Computed values

crystal & case & theory & effective coordination number of indium & d$_{mean}$(In), bond length [Å] & effective coordination number of hafnium & d$_{mean}$(Hf), bond length [Å] & effective coordination number of zirconium & d$_{mean}$(Zr), bond length [Å] \\
\hline
Hf$_{0.5}$Zr$_{0.5}$O$_{2}$ in the antipolar Pbca structure, dual-substituted on the cation sublattice with 12.5% In and 12.5% Ta & fully relaxed Hf$_{12}$Zr$_{12}$In$_{4}$Ta$_{4}$O$_{64}$ supercell, one special quasi-random structure & r2SCAN+rVV10 & 6.8 & 2.202 & 6.8 & 2.135 & 6.8 & 2.145 \\